## rutile MgF2 (space group P42/mnm, #136), biaxially strained by -1% in the (001) plane
DFT (PBEsol) results
unit-cell edge length a: 4.579 Å
cell length c: 3.075 Å
measured: unstrained MgF2 (sellaite, rutile type, P42/mnm): a = 4.621, c = 3.05 Å (291 K, X-ray diffraction)

## monoclinic RhPt2Ge4(010) (space group C2/m, #12), slab thickness = 6.7 Å
DFT (PBEsol) results
WF: 4.5 eV

## CrPt2Au (space group P4/mmm), Cu substituting for Pt, 1 in 16
PBEsol+DMFT results
largest local d moment surviving at long times in the paramagnet: 3.811 μB
largest instantaneous d-electron local moment: 3.989 μB

## trigonal Ta2CuS4 (space group P3m1, #156), point defect C_S (site 4 of 4), 1/16 substitution
r2SCAN+D3(BJ) results
electronic density of states near the Fermi level (within about 0.4 eV): 0.400 states/eV per atom

## Cd2OSe (space group Cmc21), (110) surface, 10.8 Å film
HSEsol results
remark: doubtful: this k-mesh is coarse for a metal
IP: 6.2 eV

## cubic Ta3Sn (space group Pm-3n, #223), point defect Cd_Sn, 1/8 substitution
r2SCAN meta-GGA results
unit-cell edge length a: 5.292 Å
avg. dopant–NN distance (12 neighbors): 2.971 Å
ΔV_atom/V_atom: -0.050 %

## tetragonal TaAu2Cu(110) (space group P4/mmm, #123), slab thickness = 8.2 Å
HSE06 hybrid DFT results
remark: doubtful: it includes the strain energy of another functional's geometry
surface formation energy: 1.6 J/m²

## tetragonal SrMgPd2Ga(100) (space group I-4m2, #119), slab thickness = 8.4 Å
HISS+SOC results
remark: doubtful: it includes the strain energy of another functional's geometry
surface formation energy: 0.9 J/m²